free-standing (101) slab of polar orthorhombic (Pca21) HfO₂ with 8 cation layers, polar c axis, 1×2 supercell, 1 F⁻ adsorbed on the positive surface and as many O replaced by F on the negative surface per 73 Å² cell by PBEsol on r2SCAN+rVV10 geometries (remark: not checked against measurements; includes the effect of the field from its faces' net charge; the bare film is only metastable) => per-pair energy of placing charges on the bare film's surfaces by reaction with HF and elimination of H₂O (negative means energetically favourable) -4.603 eV
free-standing (001) slab of polar orthorhombic (Pca21) ZrO₂ with 6 cation layers, polar axis [001], 2 HCl added to each side of the 27 Å² surface cell, positive and negative refer to the as-cut polarization by r2SCAN on r2SCAN+rVV10 geometries (remark: not checked against measurements; the film left that phase as it relaxed, and what it became depends on the search; rough, as the bare film leaves this phase) => E_ads per HCl on the clean slab (negative if exothermic) -1.351 eV